Calculated properties

formula; case; functional; remark; log₁₀ of the net reaction rate per surface site (s⁻¹) at 150 °C, side reactions ignored; log₁₀ of the net reaction rate per surface site (s⁻¹) at 250 °C, side reactions ignored; log₁₀ of the net reaction rate per surface site (s⁻¹) at 350 °C, side reactions ignored
amorphous SiO2 with 4.1 OH per 100 Å² of surface; "reaction O-H* + ZnEt2 → O-ZnEt* + C2H6 (ZnEt2 = diethylzinc) at a full inhibitor layer of (dimethylamino)trimethylsilane (bound by SiMe3(NMe2) + H* → SiC3H9* + C2H7N; 2.8 per nm²), surface cell area 1.45 nm², p = 10 Pa"; transition-state theory on ωB97M-V//r2SCAN+rVV10; "not checked against measurements; one patch of a glass that a learned potential made; the slab has a lower form; with estimated vibrations"; -6.9; -5.9; -5.2